Computed values

DFT (PBEsol) run on CaGa2GePd (I4mm, #107) finished: heat of formation = -0.63 eV atom⁻¹
MACE-MPA-0 (machine-learned potential) run on B2IrRhSr (I-4m2, #119) finished: heat of formation = -0.54 eV atom⁻¹
RPA@r2SCAN run on Ru3Ge2 (P-3m1) (remark: doubtful: it includes the strain energy of another functional's geometry) finished: heat of formation = 0.07 eV atom⁻¹
DFT (r2SCAN) run on CoCuGaZn (F-43m, #216) finished: heat of formation = -0.08 eV atom⁻¹
DFT (r2SCAN) run on Ta2NbMo3 (P4/mmm) finished: heat of formation = -0.18 eV atom⁻¹
hybrid DFT (HSE06) run on AlBiInP (Pmm2, #25) finished: heat of formation = -0.18 eV atom⁻¹
PET-OMAD-S (machine-learned potential) run on AlIn2N4Sc (Cm, #8) finished: heat of formation = -0.68 eV atom⁻¹
DFT (r2SCAN) run on Hg4MgSSe4 (R3m, #160) finished: heat of formation = -0.48 eV atom⁻¹
hybrid DFT (HSE06) run on BePbTe3Zn (Cc, #9) finished: heat of formation = -0.40 eV atom⁻¹
r2SCAN-L run on NScSn (P-6m2, #187) finished: heat of formation = -0.81 eV atom⁻¹
DFT (r2SCAN) run on Cd5PbS3Te3 (P1, #1) finished: heat of formation = -0.63 eV atom⁻¹
DFT-LDA run on O6SbScSr2 (Fm-3m, #225) finished: heat of formation = -3.11 eV atom⁻¹
rMS-RPBEl run on In6Zr (Fm-3m, #225) finished: heat of formation = -0.14 eV atom⁻¹
MACE-MPA-0 (machine-learned potential) run on LaMgNiSi2 (I-4m2, #119) finished: heat of formation = -0.58 eV atom⁻¹
DFT (r2SCAN) run on BaCa3P4As4 (Cm) finished: heat of formation = -0.82 eV atom⁻¹
DFT (PBEsol) run on AlGa4InP6 (P3m1, #156) finished: heat of formation = -0.38 eV atom⁻¹
hybrid DFT (HSE06) run on PtS3Se3Ta2 (P3m1, #156) (remark: doubtful: it includes the strain energy of another functional's geometry) finished: heat of formation = -0.79 eV atom⁻¹
DFT (r2SCAN) run on Ba3Y (P4/mmm, #123) finished: heat of formation = 0.18 eV atom⁻¹
r2SCAN+SOC run on GePt2Zn2 (P-3m1, #164) finished: heat of formation = -0.38 eV atom⁻¹
MACE-MPA-0 (machine-learned potential) run on Fe4AsP3Te4 (P1) finished: heat of formation = -0.28 eV atom⁻¹
r2SCAN+D3(BJ)-ATM run on calcium indate (Cmcm, #63) finished: heat of formation = -2.29 eV atom⁻¹
PET-OMAD-S+D3(BJ) (machine-learned potential) run on BaCaTe2 (P4/mmm) finished: heat of formation = -1.64 eV atom⁻¹
AM05+SOC run on SnGe4Si7 (P3m1) finished: heat of formation = 0.07 eV atom⁻¹
PET-OMat-S (machine-learned potential) run on Co3GaIn2Sc6 (Cmmm, #65) finished: heat of formation = -0.44 eV atom⁻¹